Simulation summary

Calculations on Gd incorporated on the C sublattice (Gd<sub>C</sub>) in 3C-SiC [F-43m] with HSE (remark: a less sure level; a lower state may be missing; a charge may not be stable; not checked against measurements; 4f levels left out) yield a transition level above valence band (+2/+1) of 1.59 eV and a transition level below conduction band (+2/+1) of 0.64 eV.